First-principles data

compound, symmetry, method, electron DOS mass [m_e], hole DOS mass [m_e], minimum interband spacing to the next-higher band over near-edge electron states [eV], effective electron mass mn* in the direction of lowest mass [m_e], heaviest principal electron mass [m_e], energy of the lowest opposite-spin conduction state above the conduction band minimum [eV]
CuAuAl2O4, P-6m2, DFT-r2SCAN, 0.91, 3.86, 1.57, 0.41, 1.45, 0.00